In-site Sn with added F close to the a-HfO2/a-In2O3 interface, 0.3 Å into the amorphous In2O3 from interface 1 by HSE06 (remark: one site in one model; its depth differs with its charge) -> net spin moment (charge state 0) 0.00 μB
an O vacancy with 2 N in place of 2 O beside it near the interface of amorphous SiO2 on amorphous InGaZnO4, 6.4 Å into the amorphous InGaZnO4 from interface 1 by HSE06 (remark: one site in one model; the defect moves or rebonds away from this site) -> net spin moment (charge state +5) 1 μB, largest Hirshfeld spin of one atom, on N (charge state +5) 0.55 μB
C_i defect near the interface of nitrided SiO2 on the (11-20) face of 4H-SiC, 0.9 Å into the 4H-SiC from interface 2, bonded to 1 C + 2 Si at charge +2, bonded to 4 Si at charge -2 by HSE06 (remark: one site in one model; the defect moves or rebonds away from this site) -> net spin moment (charge state +1) 1 μB, length of the C atom's shortest bond, to Si (charge state +1) 1.845 Å, intrinsic atomic orbital (IAO) charge of the C atom (charge state +1) -1.05 e, largest Hirshfeld spin of one atom, on N (charge state +1) 0.47 μB
an N vacancy with added 2 H near the interface of SiO2 on the polar faces of Al0.25Ga0.75N, 1.3 Å into the Al0.25Ga0.75N from interface 1, the metal face, (0001), of Al0.25Ga0.75N against SiO2 by HSE06 (remark: one site in one model; the passivant doesn't stay bonded at the defect; the defect moves or rebonds away from this site) -> net spin moment (charge state 0) 1 μB, largest Hirshfeld spin of one atom, on Ga (charge state 0) 0.55 μB
interstitial N near the interface of SiO2 on Si3N4, 1.7 Å into the amorphous SiO2 from interface 1, bonded to 3 Si at charge +1, bonded to 2 Si at charge -3 by HSE06 (remark: one site in one model; the defect moves or rebonds away from this site) -> net spin moment (charge state +1) 0.00 μB, length of the N atom's shortest bond, to Si (charge state +1) 1.655 Å, intrinsic atomic orbital (IAO) charge of the N atom (charge state +1) -1.14 e
O interstitial near the amorphous Al2O3/amorphous SiO2 interface, 2.6 Å into the amorphous Al2O3 from interface 1, bonded to 1 Al + 1 Si at charge +1, bonded to 1 Al + 1 Si at charge -2 by HSE06 (remark: one site in one model; the defect moves or rebonds away from this site) -> net spin moment (charge state 0) 0.00 μB, length of the O atom's shortest bond, to Si (charge state 0) 1.599 Å, intrinsic atomic orbital (IAO) charge of the O atom (charge state 0) -0.92 e
interstitial oxygen close to the interface of o-HfO2(100) with amorphous SiO2, 0.5 Å into the amorphous SiO2 from interface 1, bonded to 1 Hf + 1 O at charge +1, bonded to 1 Hf + 1 Si at charge -2 by HSE06 (remark: one site in one model) -> net spin moment (charge state 0) 0.00 μB, length of the O atom's shortest bond, to O (charge state 0) 1.456 Å, intrinsic atomic orbital (IAO) charge of the O atom (charge state 0) -0.41 e
Zr on Si's site near the interface of Hf0.5Zr0.5O2/SiO2 on Si(001), 0.8 Å into the amorphous SiO2 from interface 3, the second interface of SiO2 with Hf0.5Zr0.5O2, at a site bonded to 4 O by HSE06 (remark: one site in one model) -> net spin moment (charge state 0) 0.00 μB, length of the Zr atom's shortest bond, to O (charge state 0) 1.901 Å, intrinsic atomic orbital (IAO) charge of the Zr atom (charge state 0) 1.61 e
substitutional Si on the C site near the Al2O3/4H-SiC(0001) interface, 0.5 Å into the 4H-SiC from interface 2, the C face, (000-1), of 4H-SiC against Al2O3, at a site bonded to 1 O + 3 Si by HSE06 (remark: one site in one model; involves a charge that breaks a bond of the interface's own) -> net spin moment (charge state -2) 0.00 μB, length of the Si atom's shortest bond, to O (charge state -2) 1.650 Å, intrinsic atomic orbital (IAO) charge of the Si atom (charge state -2) 0.37 e
interstitial O near the interface of Al2O3 on cation-terminated In0.5Ga0.5As(001), 6.0 Å into the In0.5Ga0.5As from interface 2, the lower cation-terminated (001) face of In0.5Ga0.5As against Al2O3, bonded to 1 As + 1 Ga + 1 In at charge +2, bonded to 2 Ga + 2 In at charge -2 by HSE06 (remark: one site in one model; its depth differs with its charge) -> net spin moment (charge state -2) 0.00 μB, length of the O atom's shortest bond, to Ga (charge state -2) 1.953 Å, intrinsic atomic orbital (IAO) charge of the O atom (charge state -2) -0.83 e
near-interface O vacancy with incorporated Cl in the Al2O3/Si(001) stack, 0.2 Å into the amorphous Al2O3 from interface 1, the upper (001) face of Si against Al2O3 by HSE06 (remark: one site in one model) -> net spin moment (charge state -1) 0.00 μB, length of the Cl atom's shortest bond, to Al (charge state -1) 2.130 Å, intrinsic atomic orbital (IAO) charge of the Cl atom (charge state -1) -0.26 e
interstitial O near the interfaces of HfO2 on an interfacial SiO2 layer on Si(110), 0.0 Å into the amorphous SiO2 from interface 1, the upper (110) face of Si against SiO2, bonded to 2 Si at charge +2, bonded to 2 Si at charge 0 by HSE06 (remark: one site in one model) -> net spin moment (charge state 0) 0.00 μB, length of the O atom's shortest bond, to Si (charge state 0) 1.615 Å, intrinsic atomic orbital (IAO) charge of the O atom (charge state 0) -0.90 e